The etch step (*O)2SiF2 + H(g) → (*O)SiHF2 + *O• (H• breaking the Si-O back bond, from the Si side; once the site has reacted with 1 HF) on OH-functionalized amorphous SiO2 at 4.1 OH/nm² (1.45 nm² cell, site where one silicon atom initially has bonds of 1.57 and 1.58 Å to fluorine and 1.60 and 1.61 Å to oxygen and loses the 1.61 Å bond) was studied in r2SCAN+rVV10 (remark: its electronic state is in doubt; one patch of a glass that a learned potential made; one site of one small amorphous model; other bonds change too; the surface is metastable, as it has a lower form), where its change in the cell's outward dipole (with the products adsorbed, from the surface before the step) equals -0.34 e Å.